Cu2MoSe4 (I-42m) / r²SCAN+SOC (remark: The undoped crystal's own electrons and holes change the coefficient by 10 μV/K or more up to 10¹⁸ per cm³ at 900 K, and the second set's often at heavier doping and lower temperature too. Those values hang on the gap, and on giving electrons and holes the same relaxation time. r2SCAN usually makes a gap too narrow. HSE06 gives these bands a gap of 1.51 eV) / intrinsic carrier concentration n_i at T = 600 K 1.7e+16 per cm³ / intrinsic carrier concentration n_i at T = 900 K 9.7e+17 per cm³
barium sulfate (Cmcm) / DFT-r2SCAN / maximum polar LO phonon wavenumber 1201 cm-1
Ag2B2Se3S (C2), n-type carriers / HSE06+SOC / thermoelectric power at room temperature and a carrier density of 1e+18 cm⁻³ -346 uV/K / thermoelectric power at room temperature and a carrier density of 1e+19 cm⁻³ -164 uV/K / thermoelectric power at room temperature and a carrier density of 1e+20 cm⁻³ -49 uV/K
YPd2Si2 (I4/mmm) / DFT-r2SCAN / plasma frequency 5.6 eV / rms Fermi velocity √⟨v_F²⟩ 0.70 ×10⁶ m/s / total DOS at the Fermi level (both spins) 0.41 per eV per atom / Eliashberg coupling constant λ 0.38 / transport e-ph coupling strength (λ_tr) 0.40 / phonon energy at which the cumulative transport electron-phonon coupling reaches half its total 15 meV